formula; symmetry; system; method; remark; result
damiaoite (PtIn2); -; vanadium atom occupying a platinum lattice site, substitution level 1/8; DFT (PBEsol); -; "electronic density of states near the Fermi level (within about 0.4 eV) 0.453 states/eV per atom; spin polarization around the Fermi energy 2.48 %; net μ_spin per cell 2.338 μ_B; highest spin moment of any atom 2.059 μ_B"
Hf4 Se10 Ta1; P-3m1, #164; arsenic atom occupying a selenium lattice site (site 1 of 5), substitution level 1/40; r2SCAN meta-GGA; -; electronic density of states near the Fermi level (within about 0.4 eV) 0.215 states/eV per atom
Au2 Nb3; I4/mmm, #139; iron atom occupying a gold lattice site, substitution level 1/10; DFT (PBEsol); -; "electronic density of states near the Fermi level (within about 0.4 eV) 0.743 states/eV per atom; spin polarization around the Fermi energy -7.12 %; net μ_spin per cell 1.76 μ_B; highest spin moment of any atom 1.869 μ_B"
Ni5Cu3In4; P3m1; Au substituting for Cu (next to 5 In and 9 Ni), 1 in 9; r2SCAN meta-GGA; -; electronic density of states near the Fermi level (within about 0.4 eV) 0.542 states/eV per atom
PtAg15; P-6m2; -; HSE06 hybrid DFT; -; electronic density of states near the Fermi level (within about 0.4 eV) 0.257 states/eV per atom
As1 Ge3 La1 Rh6; P-6m2, #187; aluminum atom occupying a germanium lattice site, substitution level 1/9; HSEsol; -; electronic density of states near the Fermi level (within about 0.4 eV) 0.256 states/eV per atom
Au1 Hf1 In1; P-6m2, #187; magnesium atom occupying an indium lattice site, substitution level 1/12; HSE06 hybrid DFT; doubtful: the cells may differ in a second way, such as a distortion that only some of them made, so their differences needn't come from the stated change; electronic density of states near the Fermi level (within about 0.4 eV) 0.386 states/eV per atom
In4 Ni1 Pd1; Fmmm, #69; lead atom occupying an indium lattice site, substitution level 1/16; DFT (PBEsol); -; electronic density of states near the Fermi level (within about 0.4 eV) 0.475 states/eV per atom
Sc5BiTe4; Immm; neutral Sc vacancy (site 3 of 3), 30-atom cell; r2SCAN+SOC; -; electronic density of states near the Fermi level (within about 0.4 eV) 0.648 states/eV per atom
Ga1 Sb3 Sn1 Zn1; Imm2, #44; neutral antimony-site vacancy (next to 2 Sn and 2 Zn), 30 atoms/cell; MS-B86bl; -; electronic density of states near the Fermi level (within about 0.4 eV) 0.198 states/eV per atom
Ca1 Ga6 Pd4; P-6m2, #187; aluminum atom occupying a gallium lattice site (11-fold site), with 16.7% aluminum; LDA (VWN); -; electronic density of states near the Fermi level (within about 0.4 eV) 0.362 states/eV per atom
B1 Ga3 P2 Sb2; Cm, #8; -; r2SCAN meta-GGA; -; electronic density of states near the Fermi level (within about 0.4 eV) 0.046 states/eV per atom
Ta; Im-3m; Re substituting for Ta, 1 in 32; r2SCAN+SOC; -; electronic density of states near the Fermi level (within about 0.4 eV) 1.219 states/eV per atom
Fe3 Mn2 Ni3; P4mm, #99; copper atom occupying a nickel lattice site (next to 4 Fe, 4 Mn and 4 Ni), substitution level 1/12; DFT (PBEsol); doubtful; "electronic density of states near the Fermi level (within about 0.4 eV) 1.033 states/eV per atom; spin polarization around the Fermi energy 33.96 %; net μ_spin per cell 5.562 μ_B; highest spin moment of any atom 2.822 μ_B"
Ga2 In1 Mg5 Y8; Cmmm, #65; two dopants in close proximity; TM; -; electronic density of states near the Fermi level (within about 0.4 eV) 0.802 states/eV per atom
Al3 Co2; I4/mmm, #139; neutral cobalt-site vacancy, 25 atoms/cell; DFT-LDA; -; "electronic density of states near the Fermi level (within about 0.4 eV) 0.460 states/eV per atom; spin polarization around the Fermi energy 0.97 %; net μ_spin per cell 2.267 μ_B; highest spin moment of any atom 0.494 μ_B"